First-principles data

According to transition-state theory on r2SCAN+rVV10, the reaction O-H* + MoCp2H2 → O-MoH2(C5H5)* + CpH (MoCp2H2 = bis(cyclopentadienyl)dihydridomolybdenum) on β-Si₃N₄(0001) with 6.0 OH/nm² and 6.0 NH/nm² (10 Pa gas pressure, 1.50 nm² cell) (remark: this method missed its lab check on sticking probabilities; the slab has a lower form) has a log10(r_net / s⁻¹) per site at 150 °C, competing reactions neglected of -11.0, a log10(r_net / s⁻¹) per site at 250 °C, competing reactions neglected of -9.2, a log10(r_net / s⁻¹) per site at 350 °C, competing reactions neglected of -7.9 and a log10(r_net / s⁻¹) per site at 450 °C, competing reactions neglected of -6.9.
At the transition-state theory on ωB97M-V//r2SCAN+rVV10 level, the reaction O-H* + HfI4 → O-HfI3* + HI at a full inhibitor layer of bis(dimethylamino)dimethylsilane (bound by SiMe2(NMe2)2 + H* → SiC4H12N* + C2H7N; 2.1 per nm²), less one molecule per cell, on OH-terminated amorphous SiO₂ (4.1 OH nm⁻²) (10 Pa gas pressure, 1.45 nm² cell) (remark: not checked against measurements; an unconfirmed saddle; one patch of a glass that a learned potential made; the reference layer relaxed to a lower form; the separated products may be too high; the slab has a lower form; with estimated vibrations) shows a log10(r_net / s⁻¹) per site at 150 °C, competing reactions neglected of 3.8, a log10(r_net / s⁻¹) per site at 250 °C, competing reactions neglected of 3.5 and a log10(r_net / s⁻¹) per site at 350 °C, competing reactions neglected of 2.8.
At the transition-state theory on rev-vdW-DF2//r2SCAN+rVV10 level, the reaction Ru(tmm)(CO)3 → C7H5O3Ru* + H* (by C-H scission; Ru(tmm)(CO)3 = tricarbonyl(trimethylenemethane)ruthenium) at a full inhibitor layer of C6H6 (bound by C6H6 → C6H6*; 2.5 per nm²) on clean Ru(0001) surface (10 Pa gas pressure, 1.57 nm² cell) (remark: not checked against measurements; an inhibitor lifts off the surface, over an unknown barrier; from a constrained structure, not a true saddle; includes a rearrangement of the surface; the inhibitors move aside, over an unknown barrier; the top may be a constrained point on the way into the layer; with estimated vibrations) shows a log10(r_net / s⁻¹) per site at 150 °C, competing reactions neglected of -11.8, a log10(r_net / s⁻¹) per site at 250 °C, competing reactions neglected of -9.9 and a log10(r_net / s⁻¹) per site at 350 °C, competing reactions neglected of -8.5.
At the transition-state theory on ωB97M-V//r2SCAN+rVV10 level, the reaction [C4H7O2]* + Mo(CO)6 → [C4H7O2]Mo(CO)5* + CO at a full inhibitor layer of butanoic acid (bound by nPrCOOH + OH* → C4H7O2* + H2O; 4.5 per nm²), less one molecule per cell, on OH-terminated amorphous Al₂O₃ (7.2 OH nm⁻²) (10 Pa gas pressure, 1.11 nm² cell) (remark: not checked against measurements; an unconfirmed saddle; one patch of a glass that a learned potential made; the reference layer relaxed to a lower form; the slab has a lower form; with estimated vibrations) shows a log10(r_net / s⁻¹) per site at 150 °C, competing reactions neglected of -9.3, a log10(r_net / s⁻¹) per site at 250 °C, competing reactions neglected of -7.7 and a log10(r_net / s⁻¹) per site at 350 °C, competing reactions neglected of -6.6.
According to transition-state theory on HSE06-D3(BJ)//r2SCAN+rVV10, the reaction O-H* + HfCl4 → O-HfCl3* + HCl at a full inhibitor layer of pyrrole (bound by pyrrole + OH* → C4H4N* + H2O; 3.3 per nm²) on OH-terminated amorphous HfO₂ (6.7 OH nm⁻²) (10 Pa gas pressure, 1.19 nm² cell) (remark: not checked against measurements; from a constrained structure, not a true saddle; one patch of a glass that a learned potential made; the true top may be higher; with estimated vibrations) has a log10(r_net / s⁻¹) per site at 150 °C, competing reactions neglected of -0.6, a log10(r_net / s⁻¹) per site at 250 °C, competing reactions neglected of -0.7 and a log10(r_net / s⁻¹) per site at 350 °C, competing reactions neglected of -0.7.